Simulation summary

Within SevenNet-0 (machine-learned potential), the Co-Pt-Al-Ga compound Co₄Pt₂Al₃Ga₃ (space group No. 47) ((2,2) superlattice) (remark: doubtful: it relaxed to a cell whose proportions differ from the given one's by over 8%) is found to have a volume of 12.9 Å³ per atom. the Nb-Co-Ni compound NbCoNi₄ (space group No. 216) was studied in DFT-r2SCAN, where its volume equals 11.8 Å³ per atom. CoGe₃NiPdPt₃Si₃ (space group No. 1) ((2,2) superlattice) was studied in DFT-HSE06, where its volume equals 14.0 Å³ per atom. Within DFT-r2SCAN, Mg₃SSeTe₂Zn (space group No. 6) ((2,2) superlattice) is found to have a volume of 27.8 Å³ per atom. Within MACE-MPA-0 (machine-learned potential), CN₂Zr₆ (space group No. 162) is found to have a volume of 16.6 Å³ per atom. Within DFT-PBEsol, Bi₂CuFe₃Sb₂Te₄ (space group No. 6) ((1,1) superlattice) (remark: not the ground state) is found to have a volume of 28.3 Å³ per atom. Within DFT-PBEsol, the Ta-Mo-W-Fe compound Ta₄MoWFe₂ (space group No. 123) ((1,1) superlattice) is found to have a volume of 15.2 Å³ per atom. Within DFT-r2SCAN, the Sc-Ru-Li-Cu compound Sc₄Ru₂LiCu (space group No. 123) ((1,1) superlattice) is found to have a volume of 16.9 Å³ per atom. lithium cobalt silicide (LiCo₂Si) (space group No. 225) was studied in DFT (LDA), where its volume equals 9.6 Å³ per atom. zinc carbide (Zn₂C) (space group No. 225) was studied in DFT-r2SCAN, where its volume equals 11.4 Å³ per atom. Within PET-OMAD-S (machine-learned potential), Ti2TaNbC3 (space group Cm) (1 + 1 superlattice) is found to have a volume of 11.8 Å³ per atom. Within DFT-PBEsol, Br₂CsF₄HfRb (space group No. 10) ((2,2) superlattice) is found to have a volume of 26.8 Å³ per atom.